ZrCl4 on unpassivated, bare Ir(111), coverage 0.98 per nm², intact
functional: r2SCAN+rVV10
distortion energy of the surface on adsorption: 0.29 eV
adsorbate deformation energy: 2.56 eV
adsorbate-surface interaction energy relative to the deformed fragments: -5.26 eV
nonlocal vdW term of the adsorption energy: -0.84 eV
ΔZPE of adsorption: 0.03 eV
maximum adsorbate vibrational wavenumber (harmonic approximation): 382 cm-1